{"compound": "triclinic Mn16GeSi15O48", "space_group": "P1, No. 1", "method": "r2SCAN+U", "maximum atomic magnetic moment μ_max [μB]": 4.23, "net magnetization [T]": 0.00, "magnetic energy difference ΔE = E_other − EFM (lowest-energy other order) [meV per magnetic atom]": -15}